DFT results

Compound; Space group; Case; Method; Remark; Result
IrNiCuAl; F-43m; on the lattice of IrPtCuAl; HSE06; -; computed E_gap 0.0 eV
tetragonal Mo₇Ta; I4/mmm; -; EAM (force field); without LO-TO splitting; highest Γ-point phonon frequency 273 cm⁻¹